DFT results

| formula | symmetry | case | functional | remark | result |
|---|---|---|---|---|---|
| O interstitial (O_i) near the interface, o-Hf0.5Zr0.5O2(100) on a-SiO2 | - | 1.2 Å into the amorphous SiO2 from interface 1, bonded to 1 O + 1 Si at charge +2, bonded to 1 Hf + 1 Si at charge -2 | HSE | one site in one model | net spin moment of the cell at charge -2 0.00 Bohr magnetons; shortest bond length of the O atom, to Si, charge state -2 1.601 Å; IAO charge on the oxygen atom (q = -2) -0.85 e |
| amorphous ZnSnO3 | - | one H2 molecule, at one cell's bottleneck, centred 1.52 Å from the nearest atom of the undisturbed glass, closest contact H to O 1.85 Å | transition-state theory on r²SCAN+rVV10 | not checked against measurements; a learned potential made the glass; bonds of the glass change; for the intact gas, which may also react with the glass; one of the path's saddles is unconfirmed, so the barrier may be too low; a lower path may be missing; uncertain by an order of magnitude or more; a real film may be far more permeable | log10(P in mol/m/s/Pa) for the given cell, dilute-gas regime, 25 °C -44.1; log10(P in mol/m/s/Pa) for the given cell, dilute-gas regime, 200 °C -32.9; log10(P in mol/m/s/Pa) for the given cell, dilute-gas regime, 400 °C -27.2 |
| Si(111)-(2×2) adatom/rest-atom model + 3.9 HCl/nm² (adsorbed on the bare surface) | - | removal of one surface atom as SiCl4(g), 1.53 nm² cell | rev-vdW-DF2//r²SCAN+rVV10 | not checked against measurements; a rebuilt layer, which a real surface needn't reach; an upper bound | E_rem, lowest value among the sites found, any ligands sourced from the surface 6.57 eV |
| sinoite (N2OSi2) | - | aluminum-aluminum pair (Al_Si–Al_Si), charge 0, spin 1, about C1 symmetry, nucleus: O with 2 Si at 1.61 to 1.64 Å, 4.54 Å from the atom with the most spin | HSE | - | a_iso(¹⁷O) -4.98 MHz; anisotropic ¹⁷O hyperfine coupling constant b (A∥ = a + 2b) -2.25 MHz; electric quadrupole interaction constant eQV_zz/h of O-17 -5.17 MHz; η_EFG 0.22; integrated spin magnetization in the atom's Voronoi volume 0.023 electrons; s-orbital spin population in the atom's PAW sphere 0.001 electrons |
| Ga-Zn-O in the amorphous phase (Ga:Zn at. ratio 1:5) | - | O atom (of a hydroxyl; neighbours Zn at 2.06 Å (which has 4 O), Zn at 2.14 Å (5 O), Ga at 2.15 Å (5 O); H at 0.970 Å; 0.97 Å from the defect) at interstitial H (charge +1; as a hydroxyl; nearest metals Zn at 2.5 Å, Zn at 2.5 Å, Ga at 2.7 Å, Zn at 2.9 Å and Zn at 3.3 Å) | LAK with a full core hole on r²SCAN geometries | such values missed their lab check; a learned potential made the glass | O K-edge absorption onset shift relative to the same atom without the defect 0.79 eV; O K-edge absorption centroid shift relative to the same atom without the defect 0.50 eV |
| HCOOH* → COOH* + H* on Cp-precovered Rh(211) (1.7 Cp/nm²) | - | 1.78 nm² cell | rev-vdW-DF2 | not checked against measurements; the search may have missed a lower arrangement of the layer | reaction energy relative to isolated adsorbed species, without coadsorbate interactions -0.71 eV |
| a 6-atom Nb cluster on bare TiN(111), ending in Ti | - | unreacted with the surface | RPBE | the same calculation in r2SCAN+rVV10 missed its lab check; a larger cell may hold a lower, longer shape; the slab's magnetism may be an artefact | ΔE(upright or heaped − flat-lying) 0.14 eV |
| cubic Ni | Fm-3m, cubic | in shear on (110) along [001], other stresses relaxed | GGA-PBEsol | past the first instability in PBEsol | separation of the neighboring nickel atoms pulled apart most when sheared to 17.5% strain 2.636 Å; separation of the neighboring nickel atoms pulled apart most when sheared to 21% strain 2.681 Å; separation of the neighboring nickel atoms pulled apart most when sheared to 24.5% strain 2.729 Å; separation of the neighboring nickel atoms pulled apart most when sheared to 28% strain 2.781 Å; separation of the neighboring nickel atoms pulled apart most when sheared to 30% strain 2.816 Å; separation of the neighboring nickel atoms pulled apart most when sheared to 31.5% strain 2.843 Å |
| Ga-Zn-O in the amorphous phase (Ga:Zn at. ratio 1:2) | - | Zn atom (bonded to 4 O; 1.77 Å from the defect) at an O vacancy (charge +2; the missing O was bonded to 3 Zn; nearest metals Zn at 1.8 Å, Zn at 1.9 Å, Ga at 3.0 Å, Ga at 3.1 Å and Ga at 3.2 Å) | LAK on r²SCAN geometries | such values missed their lab check; a learned potential made the glass; includes a lasting rearrangement of the glass | ⁶⁷Zn quadrupolar coupling constant C_Q 27.7 MHz |
| β-ZrF4 (-111) surface | - | ligand transfer F* + In(CH3)3 → CH3* + InF(CH3)2, which hands CH3 to a top Zr atom (originally bonded to 6 F), 1.80 nm² cell | rev-vdW-DF2//r²SCAN+rVV10 | r2SCAN+rVV10 missed its lab check on barriers; a higher saddle may lie on the way; a lower path may exist; the barrier may be largely the molecule's release from another site; the saddle may be that of another motion | ΔE_TS (relative to the separated reactants) -0.11 eV; reverse barrier from the adsorbed products 0.60 eV; overall energy barrier, desorption included (largest energy rise from any state to any later state) 1.83 eV |
| clean α-quartz SiO2(0001) with its dangling bonds closed by Si-O-Si linkages | - | reaction H2 → H* + H* (dissociative adsorption), 1.44 nm² cell | r²SCAN+rVV10 | not checked against measurements | E(pre-reaction complex) − E(surface) − E(gas-phase reactant) -0.04 eV; ΔE_rxn relative to the separated reactants, best site found 0.36 eV |
| α-Ge | - | bismuth-carbon pair (Bi_Ge–C_Ge), net spin 1 μB at charge 0 and 0 μB at charge -1 | r²SCAN | one charge would lose its carrier to a band; this method missed its lab check | (−1/0) acceptor level above the valence band 0.45 eV; (−1/0) acceptor level below the conduction band -0.01 eV |
| aqueous cleavage of the Ge-O bond of Ge(GeH3)2(OH)-OGeH3 (a cluster model of germanium's native oxide) by H2O2 (keeping its O-O bond) | - | 3 further explicit waters, etchant at 1 mol/L, associative path | LC-ωPBE-D3(BJ)/SMD//B3LYP-D4 | this method missed its lab check; the change with temperature is unreliable | log10(k_Eyring/s⁻¹) per bond at 80 °C with 1 mol/L etchant -2.5 |
| alpha-Al2O3 | R-3c, rhombohedral | interstitial manganese (Mn_i), charge +3, 2 unpaired electrons | GGA-PBEsol | - | minimum principal value of the onsite force-constant tensor Φ_ii of the manganese atom 35.5 eV/Å²; intermediate principal on-site spring constant k_mid of manganese 35.5 eV/Å²; Mn self-force constant along the stiffest principal axis 39.8 eV/Å² |
| As on Ga's site with added H near the interface of Al2O3 on cation-terminated In0.5Ga0.5As(001) | - | 0.6 Å into the In0.5Ga0.5As from interface 1, the upper cation-terminated (001) face of In0.5Ga0.5As against Al2O3 | TASK | one site in one model; the passivant doesn't stay bonded at the defect; includes a wider rearrangement of the stack; the same calculation in HSE06 missed its lab check | (+1/0) charge transition level above the VBM of In0.5Ga0.5As 0.63 eV |
| diffusion of nitrogen along the Σ3 (111)[1-10] symmetrical tilt grain boundary in body-centered cubic tungsten | - | - | r²SCAN | this method missed its lab check | interstitial N E_m ∥ [1-10] 2.37 eV; interstitial N E_m ∥ [11-2] 2.37 eV |
| O in-diffusion saddle point for the mixed Co–Si termination of CoSi(100) | - | the most weakly bound atom of an adsorbed layer of 5.1 O atoms/nm² (4 per cell), with the others left on the surface, between its most stable site on the surface and that up to 2.15 Å deep | rev-vdW-DF2 | rough, as the saddle is mainly a motion of other atoms; the saddle leads to a state with another adatom moved | lower transverse-mode frequency of oxygen in the rigid-lattice approximation 499 cm-1; frequency ν of the stiffer of the two O vibrations perpendicular to the diffusion path, host held fixed 622 cm-1 |
| methylated silica glass (SiCOH) with equal numbers of methyl groups and Si atoms (simulation cell Si22C22O33H66) | - | reaction Si-CH3 + H2S → Si-SH + CH4 of one molecule with one Si-CH3 bond, at one 1.84 Å bond picked for a low transition state, with the attacked Si bonded to 3 O and 1 C, and the leaving C to 3 H and 1 Si at angles of 111°, 111° and 112° to the bond, with the molecule beside it, before it reacts | r²SCAN+rVV10 | the glass is a bond-switching model | net charge on the attacked Si by Bader partitioning 3.14 e; q_Bader(leaving C) -0.74 e; Bader charge on the S atom of the molecule 0.00 e; Bader charge of the transferred hydrogen 0.03 e |
| antipolar orthorhombic Hf0.5Zr0.5O2 (space group Pbca) in which lanthanum and gadolinium substitute for 3.12% and 3.12% of the cations, respectively, and 1.56% of the oxygen sites are left empty to compensate | - | stress-free, one quasi-random Hf15Zr15LaGdO63 cell | r²SCAN+rVV10 | - | average AIM (Bader) charge of La 2.12 e; average AIM (Bader) charge of Hf 2.72 e; average AIM (Bader) charge of Zr 2.69 e; average AIM (Bader) charge of Gd 2.21 e; average AIM (Bader) charge of O -1.36 e |
| zb-ZnO:Y with Y on 8.33% of cation sites and compensating cation vacancies on 4.17% | - | stress-free, one quasi-random Zn42Y4O48 cell | HSE06 on r²SCAN+rVV10 geometries | this method missed its lab check | computed band gap (counting any defect levels) 2.75 eV |
| the reaction Ni(tmeda)* → Ni(CH3N(CH2)CH2CH2N(CH3)CH3)* + H* on Al-terminated NiAl(100) | - | tmeda: tetramethylethylenediamine | harmonic transition-state theory on optB88-vdW//rev-vdW-DF2 | the same calculation in rev-vdW-DF2 missed its lab check on barriers; the barrier may be too low, as DFT didn't follow the whole path | log10(k_1/s⁻¹), forward step, T = 200 °C 1.3; log10(k_1/s⁻¹), forward step, T = 300 °C 3.3; log10(k_1/s⁻¹), forward step, T = 400 °C 4.8; 300 °C reverse rate constant per site at unit coverages, log10(k/s⁻¹) -4.8 |
| diamond(111), with one H on each top C atom | - | ordered monolayer of the alkyne C20H38 (C-H* + R-C≡CH → C-CH=CHR*, R = octadecyl), 4.56 molecules per nm², 1 per cell | optB88-vdW on rev-vdW-DF2 geometries | not checked against measurements | SAM formation energy per molecule vs the unfunctionalized surface and gas-phase precursor (negative if exothermic) -3.29 eV |
| Si4O5N2 glass | - | reaction Si-N + HCl → Si-Cl + H-N of one molecule with one Si-N bond, mean over 3 typical bonds | r²SCAN on r²SCAN+rVV10 geometries | barely checked against measurements; a learned potential made the glass; probably about 0.2 eV too low, to judge by coupled cluster on molecules; many such bonds gave no path; at some sites the attacked bond doesn't fully break; at some sites a higher saddle may lie on the way | relative TS energy ΔE_TS (w.r.t. the gas-phase reactant and guest-free glass) 1.60 eV; reaction barrier measured from the molecule's most stable state beside the bond 1.29 eV |
| tetragonal O3SrTi | - | nickel-on-titanium substitution (Ni_Ti), charge -1, spin 1/2, about C1 symmetry, nucleus: O with 1 Ti at 1.91 Å, 1 Ni at 1.94 Å and 4 Sr at 2.66 to 2.79 Å, 1.94 Å from the atom with the most spin | HSE | some of the distortion may be the host's own | smallest-magnitude principal value of the ¹⁷O hyperfine tensor -10.1 MHz; principal component of A(¹⁷O) with the second-largest magnitude -13.6 MHz; principal component of A(¹⁷O) with the largest absolute value -13.7 MHz; core contribution to the ¹⁷O Fermi contact term -2.24 MHz |
| interstitial O defect in the near-interface region of a SiO2/4H-SiC(11-20) stack | - | 0.8 Å into the amorphous SiO2 from interface 1, bonded to 2 Si at charge 0, bonded to 2 Si at charge -2, Fermi level at the VBM of 4H-SiC, against O2 molecules | r²SCAN | one site in one model; its rebonding leaves an atom further out short of a bond; its depth differs with its charge; not checked against measurements | formation energy of the defect with charge q = -1 0.55 eV |
| Ga-Zn-O in the amorphous phase (Ga:Zn at. ratio 1:1) | - | Ga atom (bonded to 5 O; 3.89 Å from the defect) at an O vacancy (charge 0; the missing O was bonded to 1 Ga and 2 Zn; nearest metals Ga at 1.4 Å, Zn at 1.5 Å, Zn at 1.8 Å, Ga at 3.3 Å and Ga at 3.4 Å) | LAK on r²SCAN geometries | such values missed their lab check; a learned potential made the glass | NQCC C_Q for Ga-71 17.7 MHz |
| rutile O2Sn | - | cadmium-on-tin substitution (Cd_Sn), in its lowest form at each charge | DD-r²SCAN | the supercell may bias an open shell's anisotropy; not checked against measurements | strain derivative of the defect formation energy, dE_f/dε, for biaxial tension in the (001) plane, q = -1, E_F at the VBM -84 meV/%; formation energy change per unit tensile strain under [100] uniaxial stress, q = -1, E_F at the valence band maximum -17 meV/% |
| amorphous InGaZnO4 surface at a coverage of 6.9 OH per nm² | - | C atom (bonded to 2 H, N and C; one of 4 alike) of intact adsorbed Hf(NEtMe)4, coverage 0.43 per nm² | r²SCAN ΔSCF on r²SCAN+rVV10 geometries | not checked against measurements; one small patch, and a learned potential made the glass; the surface is metastable, as it has a lower form; at best metastable, as a reacted form is lower | ΔBE(C 1s) vs. gas-phase TEMAHf (reference C bonded to 2 H, N and C) -0.58 eV; initial-state effect on the C 1s BE shift, referenced to C with 2 H, N and C neighbours in gas-phase tetrakis(ethylmethylamido)hafnium 0.37 eV; final-state part of the C 1s CLS vs. C bonded to 2 H, N and C in gas-phase TEMAH -0.95 eV |
| fluorinated (001) surface of monoclinic HfO2 with a bridging F coverage of 7.6 nm⁻² | - | surface Hf atom (bonded to 5 O and 2 F, and to O of the adsorbate; 1.4 Å below the adsorbate-free surface's top heavy atom) beside reacted hexafluoroacetylacetone (enol) (split into C5HF6O2 (on Hf) and H (on O)), coverage 0.95 per nm² | HSE06 ΔSCF on r²SCAN+rVV10 geometries | its lab check passed, but had no case like this; one of several forms of this termination; the surface is metastable, as it has a lower form; its calibration, in a metal, may not carry over; other products may be lower; less sure for a transition metal in a compound | Hf 4f7/2 core-level binding energy (CLBE, from the surface's pre-adsorption vacuum level, aligned to one measured peak) 23.41 eV |
| an extra Ru atom in amorphous CaMgSi2O6 | - | Fermi level at mid-gap | r²SCAN | not checked against measurements; a learned potential made the glass | equilibrium charge state 2 e |
| elementary step SiH4* → SiH3* + H* on the Si termination of TaSi2(10-12) at 9.2 nm⁻² Cl precoverage | - | 1.53 nm² cell | optB88-vdW//rev-vdW-DF2 | the same calculation in rev-vdW-DF2 missed its lab check on clean surfaces' barriers; the layer has a lower arrangement that the search missed; the surface itself rearranges; the layer rearranges into a higher form than its reference, and a lower one may exist; may include a further rebuilding of the surface; the layer is metastable | TS energy vs. gas-phase reactant 0.97 eV |
| P21/c-phase HfO2 with an uncompensated oxygen-vacancy concentration of 3.12% of oxygen sites | - | clamped to the polar phase's (111) plane at +2% biaxial strain, in its own lowest orientation, Hf32O62 cell | r²SCAN+rVV10 | not checked against measurements | energy above the polar Pca2_1 film -7.0 meV per formula unit |